| Formula | Space group | Case | Method | Strain perpendicular to the (0001) plane [%] |
|---|---|---|---|---|
| 4H-GeC | P6₃mc | biaxial ε_∥ = +2%, (0001) plane | r2SCAN | -0.393 |
| Ta₂WMo₂C₅ | P3m1 | biaxial ε_∥ = +2%, (0001) plane | PBEsol | -0.745 |
| LuNbSe₄ | P-6m2 | biaxial ε_∥ = -1%, (0001) plane | PBE+D3(BJ) | 0.722 |
| AlB2-type TaB₂ | P6/mmm | biaxial ε_∥ = +1.5%, (0001) plane | PBE | -1.379 |
| NbWS₃Te | P3m1 | biaxial ε_∥ = -3%, (0001) plane | PBE+D3(BJ) | 1.812 |
| Zr3N | R-3c | -2.25% biaxial strain in the (0001) plane | PBEsol | 1.963 |
| Ga3AlP3As | R3m | +2% biaxial strain in the (0001) plane | PBEsol | -0.914 |
| MnP₂FeO₆ | R3 | biaxial ε_∥ = -0.5%, (0001) plane | PBE | 0.129 |
| WC-type NbN | - | biaxial ε_∥ = -4.5%, (0001) plane | r2SCAN | 1.788 |
| Ge₂As₂Te₅ | P-3m1 | biaxial ε_∥ = +1%, (0001) plane | rev-vdW-DF2 | -1.095 |
| InGa2AlSe6 | R3 | +1.6% biaxial strain in the (0001) plane | PBEsol | -1.240 |
| InGaS2 | P-6m2 | +2% biaxial strain in the (0001) plane | PBE+D3(BJ) | -1.266 |
| Al₂NP | R3m | biaxial ε_∥ = +1.5%, (0001) plane | PBEsol | -0.787 |
| O3-NaRhO₂ | - | biaxial ε_∥ = +1.5%, (0001) plane | PBEsol | -1.321 |
| CdCl₂ | R-3m | biaxial ε_∥ = +1.5%, (0001) plane | r2SCAN+D3(BJ) | -1.530 |
| BiI₃ | P-3 | biaxial ε_∥ = +1.2%, (0001) plane | PBE+D3(BJ) | -0.455 |
| InGa2N3 | P3m1 | -2% biaxial strain in the (0001) plane | PBEsol | 1.124 |
| ordered Ga₀.₇₅Al₀.₂₅N | P3m1 | biaxial ε_∥ = +3%, (0001) plane | PBEsol | -1.514 |
| Si₆CGe₅ | P3m1 | biaxial ε_∥ = -0.8%, (0001) plane | PBE | 0.313 |
| GeSi₄C₄Sn | P3m1 | biaxial ε_∥ = -0.75%, (0001) plane | rev-vdW-DF2 | 0.114 |
| HfMoS₃Te | P3m1 | biaxial ε_∥ = +1%, (0001) plane | rev-vdW-DF2 | -0.514 |
| PdTe2 | P-3m1 | +2% biaxial strain in the (0001) plane | PBE | -2.190 |
| TaTiN2 | P-6 | -0.75% biaxial strain in the (0001) plane | PBEsol | 0.325 |
| Na3LiS4 | P-3m1 | +2.4% biaxial strain in the (0001) plane | PBEsol | -0.736 |
| HfZr₂Ti₂N₅ | R3m | biaxial ε_∥ = -1.5%, (0001) plane | PBEsol | 1.183 |
| TiSiC2 | P3m1 | +3.6% biaxial strain in the (0001) plane | PBE | -2.050 |
| W₂NbCrN₄ | P3m1 | biaxial ε_∥ = +1%, (0001) plane | r2SCAN | -0.504 |
| α-GeTe | R3m | +0.75% biaxial strain in the (0001) plane | PBE | -0.745 |
| FeTaP₂I₂ | P-6m2 | biaxial ε_∥ = -1.6%, (0001) plane | PBE+D3(BJ) | 0.178 |
| HfTe₂ | P-3m1 | biaxial ε_∥ = -2%, (0001) plane | PBE+D3(BJ) | 1.063 |
| GaAl₂PAs₂ | P3m1 | biaxial ε_∥ = +2%, (0001) plane | PBEsol | -0.996 |
| GaAlO3 | R-3 | +1.5% biaxial strain in the (0001) plane | PBE | -0.856 |